{"compound": "cubic MgZn7Se8", "space_group": "No. 216", "system": "point defect Re_Zn, chemically ordered alloy, 4b site, 4 Se neighbors, mean bond length 2.47 Å", "method": "DFT-r2SCAN", "Q_Bader(Re), q = +3 [e]": 1.05, "Q_Bader(Re), q = +2 [e]": 0.95, "Q_Bader(Re), q = +1 [e]": 0.82, "Q_Bader(Re), q = 0 [e]": 0.74}